Simulation summary

gaseous ReO⁻, quintet, anion of: rhenium monoxide by ωB97X-D3(BJ) -> Hirshfeld partial charge on rhenium -0.50 e, Hirshfeld partial charge on oxygen -0.50 e, unpaired spin population on rhenium from Hirshfeld analysis 3.75, unpaired spin population on oxygen from Hirshfeld analysis 0.25
gaseous Re(OH)⁺, sextet, cation of: hydroxorhenium by ωB97X-D3(BJ) -> Hirshfeld partial charge on rhenium 0.99 e, Hirshfeld charge on the OH ligand 0.00 e, unpaired spin population on rhenium from Hirshfeld analysis 4.73, unpaired spin population on the hydroxyl ligand from Hirshfeld analysis 0.27
gaseous ReO2(NH2), name: amidodioxorhenium by ωB97X-D3(BJ) -> Hirshfeld partial charge on rhenium 0.55 e, Hirshfeld charge q(O) per atom -0.30 e, net charge on the amido ligand from Hirshfeld population analysis 0.05 e
gaseous ReO2(OH), name: hydroxodioxorhenium by ωB97X-D3(BJ) -> Hirshfeld partial charge on rhenium 0.62 e, Hirshfeld net atomic charge of each oxygen atom bonded only to the central rhenium atom -0.29 e, Hirshfeld charge on the OH ligand -0.06 e